{"formula": "tetragonal Sc2TiNbGe2", "sg": "P-4m2, #115", "xc": "PBEsol", "volume per atom [Å³ per atom]": 18.2}
{"formula": "NbFeIr6", "sg": "P-6m2", "xc": "r2SCAN", "remark": "not the ground state", "volume per atom [Å³ per atom]": 14.4}